Calculated properties

Calculations on AuAg$_{2}$CsS$_{2}$ (C2/c) (with the lattice vectors of RbAg$_{2}$AuS$_{2}$) with DFT-r2SCAN yield a mean electron mass of 0.48 electron masses.